Ag2Al3CuMo2 (No. 99) by HSE06 hybrid DFT -> DOS near E_F (about ±0.2 eV) 0.290 states/eV per atom, arithmetic mean of the Voigt and Reuss shear moduli 62.79 GPa, Young's modulus E in the Hill approximation 164.9 GPa, stiffness matrix element C11 203.9 GPa, stiffness matrix element C12 149.3 GPa, stiffness matrix element C13 102.2 GPa